Simulation summary

InGaZnO4 (amorphous, surface OH: 6.9 nm⁻²), band of the symmetric Si-O stretch of O bonded to Ga and Si (mixed with the Ga-O stretch of O bonded to Ga and Si; one mode per cell) at the reacting site after the step O-H* + O-Si(SiCl3)Cl2* → (O)2Si(SiCl3)Cl* + HCl (earlier: Si2Cl6 binds at O-H and loses Cl as HCl; SiCl3 = trichlorosilyl), 1.2 nm² surface cell | DFT-PBEsol (remark: not checked against measurements; one small patch, and a learned potential made the glass; another conformer than in r2SCAN+rVV10; a dipole slope is far from the other methods'; the product may have lower forms) | IR band intensity per simulation cell (electric field along the surface normal): 150 km/mol
OH-terminated α-Al2O3(0001) with 15.3 bridging OH nm⁻², band of the Al-O stretch of OH bonded to two Al and Hf (the higher in wavenumber of 2 such; one mode per cell) at the reacting site after the step O-H* + O-HfCl3* → (O)2HfCl2* + HCl (earlier: HfCl4 binds at O-H and loses Cl as HCl), 1.4 nm² surface cell | r2SCAN+rVV10 (remark: not checked against measurements; the product may have lower forms; less sure, as it couples to atoms that were held) | IR band intensity per simulation cell (electric field along the surface normal): 16 km/mol
clean Ir(111), band of the Ir-F stretch of F bonded to Ir (one mode per cell) at the reacting site after the step MoF6 → MoF5* + F*, 1.0 nm² surface cell | DFT-PBEsol (remark: not checked against measurements; the product may have lower forms) | IR band intensity per simulation cell (electric field along the surface normal): 7.4 km/mol
alpha-cristobalite SiO2 (101) surface carrying 4.9 × 10¹⁴ single silanols/cm², band of the Si-O stretch of O bonded to Hf and Si (mixed with the Hf-O stretch of O bonded to Hf and Si; the higher in wavenumber of 2 such; one mode per cell) at the reacting site after the step Hf-O-H* + SiMe3(NMe2) → Hf-O-SiMe3* + HNMe2 (earlier: HfCl4 binds at O-H and loses Cl as HCl, then H2O replaces the grafted group's Cl with OH, releasing HCl (three times)), 1.6 nm² surface cell | DFT-PBEsol (remark: not checked against measurements; another conformer than in r2SCAN+rVV10; a dipole slope is far from the other methods'; the product may have lower forms) | IR band intensity per simulation cell (electric field along the surface normal): 110 km/mol
p(2×2) buckled-dimer reconstruction of clean Si(100), band of the antisymmetric N-C stretch of CH3 bonded to N (one mode per cell) at the reacting site after the step SiMe3(NMe2) → SiMe3* + NMe2*, 1.2 nm² surface cell | rev-vdW-DF2 (remark: not checked against measurements; the product may have lower forms) | IR band intensity per simulation cell (electric field along the surface normal): 1.7 km/mol
clean Mo(110), band of the C-H stretch of CH3 bonded to three Mo (one mode per cell) at the reacting site before the step Me* → CH2* + H* (earlier: Me is adsorbed alone), 1.1 nm² surface cell | rev-vdW-DF2 (remark: not checked against measurements) | IR band intensity per simulation cell (electric field along the surface normal): 0.1 km/mol
β-Si3N4(0001) surface terminated with 6.0 NH2 and 6.0 NH per nm², band of the N-H stretch of hydrogen-bonded NH2 bonded to Si (one mode per cell) at the reacting site before the step N-HfCl(NH2)2* + NH3 → N-Hf(NH2)3* + HCl (earlier: HfCl4 binds at N-H and loses Cl as HCl, then NH3 replaces the grafted group's Cl with NH2, releasing HCl (twice)), 1.5 nm² surface cell | DFT-PBEsol (remark: not checked against measurements; rough, from few k-points) | I_IR per cell (in-plane, x + y): 1400 km/mol
aminated monoclinic HfO2(001), with 3.8 bridging NH2 and 3.8 bridging OH per nm², band of the antisymmetric C-H stretch of CH3 bonded to Si (6 modes per cell) at the reacting site after the step N-H* + SiMe3(NMe2) → N-SiMe3* + HNMe2, 1.1 nm² cell | rev-vdW-DF2 (remark: not checked against measurements; the product may have lower forms) | IR band intensity per simulation cell (electric field along the surface normal): 30 km/mol
clean Ru(0001), band of the up-and-down vibration of H bonded to three Ru (mixed with the in-plane vibration of H bonded to three Ru; one mode per cell) at the reacting site after the step C5H5* → C5H4* + H* (earlier: Cp is adsorbed alone), 1.0 nm² surface cell | r2SCAN+rVV10 (remark: not checked against measurements; the product may have lower forms) | IR band intensity per simulation cell (electric field along the surface normal): 0.0 km/mol